{"compound": "bare GaAs(110)", "system": "surface Ga atom (bonded to 3 As, and to Cl of the adsorbate; 0.3 Å below the adsorbate-free surface's top heavy atom) beside reacted HCl (split into Cl (on Ga) and H (on As)), coverage 0.74 per nm²", "method": "HSE06 ΔSCF on r2SCAN+rVV10 geometries", "remark": "its lab check passed, but had no case like this; other products may be lower", "gallium 2p3/2 core-electron binding energy shift (ΔCEBE) from the same level in the substrate [eV]": -0.26}
{"compound": "amorphous InGaZnO4 with 6.9 OH per nm²", "system": "surface Ga atom (bonded to 4 O, and to F of the adsorbate; 1.5 Å below the adsorbate-free surface's top heavy atom) beside reacted F2 (split into F (on Ga and Zn) and F (on Ga)), coverage 0.86 per nm²", "method": "HSE06 ΔSCF on r2SCAN+rVV10 geometries", "remark": "its lab check passed, but had no case like this; one small patch, and a learned potential made the glass; the surface is metastable, as it has a lower form; other products may be lower", "gallium 2p3/2 core-electron binding energy shift (ΔCEBE) from the same level in the substrate [eV]": 0.94}
{"compound": "bare, unpassivated (10-10) GaN", "system": "surface Ga atom (bonded to 3 N, and to O of the adsorbate; 0.1 Å below the adsorbate-free surface's top heavy atom) beside reacted MoO2Cl2 (split into ClMoO2 (on Ga and N) and Cl (on Ga)), coverage 1.01 per nm²", "method": "r2SCAN ΔSCF on r2SCAN+rVV10 geometries", "remark": "its lab check passed, but had no case like this; other products may be lower", "gallium 2p3/2 core-electron binding energy shift (ΔCEBE) from the same level in the substrate [eV]": 0.25, "Ga 2p3/2 core-level shift excluding final-state screening, relative to the same line of the substrate [eV]": 0.06, "Ga 2p3/2 final-state shift vs. the substrate line [eV]": 0.19}
{"compound": "Ru(0001)-(2×2) with 0.25 ML of O in hcp sites", "system": "Ga atom (bonded to 3 C, and to O of the surface) of intact adsorbed GaEt3, coverage 0.99 per nm²", "method": "RPBE ΔSCF on r2SCAN+rVV10 geometries", "remark": "not checked against measurements; at best metastable, as a reacted form is lower", "core-level Ga 2p3/2 binding-energy shift (relative to Ga bonded to 3 C in gaseous GaEt3, after adding the adsorbate-free surface's work function) [eV]": -1.69}
{"compound": "bare, unpassivated (110) InP", "system": "Ga atom (in C2H6Ga; bonded to 2 C, and to P of the surface) of reacted GaMe3 (split into C2H6Ga (on P) and CH3 (on In)), coverage 0.68 per nm²", "method": "HSE06 ΔSCF on r2SCAN+rVV10 geometries", "remark": "not checked against measurements; other products may be lower", "XPS shift ΔEB of Ga 2p3/2 relative to Ga with 3 C neighbours in trimethylgallium vapour [eV]": -0.72}
{"compound": "bare C54-TiSi2(001)", "system": "Ga atom (in C2H6Ga; bonded to 2 C, and to 2 Si and 2 Ti of the surface) of reacted GaMe3 (split into C2H6Ga (on Si and Ti) and CH3 (on Si and Ti)), coverage 0.64 per nm²", "method": "r2SCAN ΔSCF on r2SCAN+rVV10 geometries", "remark": "not checked against measurements; the thin slab distorts; the surface is metastable, as it has a lower form; other products may be lower", "core-level Ga 2p3/2 binding-energy shift (relative to Ga bonded to 3 C in gaseous GaMe3, after adding the adsorbate-free surface's work function) [eV]": -2.70, "initial-state part of the Ga 2p3/2 shift (relative to Ga bonded to 3 C in gaseous GaMe3, after adding the adsorbate-free surface's work function) [eV]": 0.65, "final-state (screening) part of the Ga 2p3/2 shift (relative to Ga bonded to 3 C in gaseous GaMe3, after adding the adsorbate-free surface's work function) [eV]": -3.35}
{"compound": "β-Si3N4 (0001) with surface densities of 6.0 nm⁻² for NH2 and 6.0 nm⁻² for NH", "system": "Ga atom (in C2H7GaN; bonded to N and C, and to 2 N of the surface) of the adsorbed product of the step N-GaEt2* + NH3 → N-GaEt(NH2)* + C2H6 (earlier: GaEt3 binds at N-H and loses Et as C2H6), coverage 0.67 per nm²", "method": "HSE06 ΔSCF on r2SCAN+rVV10 geometries", "remark": "not checked against measurements; the product may have lower forms", "core-level Ga 2p3/2 binding-energy shift (relative to Ga bonded to 3 C in gaseous GaEt3) [eV]": -2.07}
{"compound": "F-terminated amorphous Al2O3 (7.2 F nm⁻²)", "system": "Ga atom (in C2H6Ga; bonded to 2 C, and to F of the surface) of reacted GaMe3 (split into C2H6Ga (on F) and CH3 (on Al)), coverage 0.90 per nm²", "method": "PBEsol ΔSCF on r2SCAN+rVV10 geometries", "remark": "not checked against measurements; one small patch, and a learned potential made the glass; the surface is metastable, as it has a lower form; other products may be lower", "XPS shift ΔEB of Ga 2p3/2 relative to Ga with 3 C neighbours in trimethylgallium vapour [eV]": 2.23}
{"compound": "amorphous SiO2 with 4.1 Si-CH3 groups/nm²", "system": "Ga atom (in a molecule with no bond to the surface; bonded to 3 C) of intact adsorbed GaEt3, coverage 0.69 per nm²", "method": "r2SCAN ΔSCF on r2SCAN+rVV10 geometries", "remark": "not checked against measurements; one small patch, and a learned potential made the glass", "core-level Ga 2p3/2 binding-energy shift (relative to Ga bonded to 3 C in gaseous GaEt3) [eV]": -1.51, "initial-state part of the Ga 2p3/2 shift (relative to Ga bonded to 3 C in gaseous GaEt3) [eV]": -0.80, "final-state (screening) part of the Ga 2p3/2 shift (relative to Ga bonded to 3 C in gaseous GaEt3) [eV]": -0.71}
{"compound": "bare (111)-oriented aluminum surface", "system": "Ga atom (in C2H6Ga; bonded to 2 C, and to 2 Al of the surface) of reacted GaMe3 (split into C2H6Ga (on Al) and CH3 (on Al)), coverage 0.91 per nm²", "method": "PBEsol ΔSCF on r2SCAN+rVV10 geometries", "remark": "not checked against measurements; other products may be lower", "core-level Ga 2p3/2 binding-energy shift (relative to Ga bonded to 3 C in gaseous GaMe3, after adding the adsorbate-free surface's work function) [eV]": -2.79}
{"compound": "gaseous gallium tribromide (GaBr3)", "system": "Ga atom (bonded to 3 Br), isolated molecule", "method": "RPBE ΔSCF on r2SCAN+rVV10 geometries", "remark": "its lab check passed, but lacked some of these elements", "XPS shift ΔEB of Ga 2p3/2 relative to Ga with 3 C neighbours in trimethylgallium vapour [eV]": 2.42}
{"compound": "gaseous tris(dimethylamido)gallium (Ga(NMe2)3)", "system": "Ga atom (bonded to 3 N), isolated molecule", "method": "RPBE ΔSCF on r2SCAN+rVV10 geometries", "remark": "its lab check passed, but lacked some of these elements", "XPS shift ΔEB of Ga 2p3/2 relative to Ga with 3 C neighbours in trimethylgallium vapour [eV]": -0.55}